Computed values

bare Ru(0001), reaction [C6H5N]H* + HfCp(NMe2)3 → [C6H5N]Hf(C5H5)(NMe2)2* + HNMe2 (HfCp(NMe2)3 = (cyclopentadienyl)tris(dimethylamido)hafnium) at a full inhibitor layer of aniline (bound by aniline → C6H6N* + ½ H2; 1.9 per nm²), 1.57 nm² cell, gas at 10 Pa | transition-state theory on r2SCAN+rVV10 (remark: not checked against measurements; with estimated vibrations) | log10 of the first-order pre-exponential factor for reaction of the adsorbed species in s⁻¹ at 250 °C: 8.4 | decadic logarithm of the rate coefficient in s⁻¹ for reaction out of the adsorbed state at 250 °C: 2.8
amorphous SiO₂ film surface with an areal OH density of 4.1/nm², reaction [C7H17NO2Si]H* + Ru(EtCp)2 → [C7H17NO2Si]Ru(EtCp)* + EtCpH (Ru(EtCp)2 = bis(ethylcyclopentadienyl)ruthenium) at a full inhibitor layer of (3-aminopropyl)triethoxysilane (bound by APTES + H* → SiC7H18NO2* + C2H6O; 1.4 per nm²), less one molecule per cell,, cell footprint 1.45 nm², gas pressure set to 10 Pa | transition-state theory on r2SCAN+rVV10 (remark: not checked against measurements; an unconfirmed saddle; one patch of a glass that a learned potential made; the slab has a lower form; with estimated vibrations) | log10 of the first-order pre-exponential factor for reaction of the adsorbed species in s⁻¹ at 250 °C: 11.1 | decadic logarithm of the rate coefficient in s⁻¹ for reaction out of the adsorbed state at 250 °C: -17.7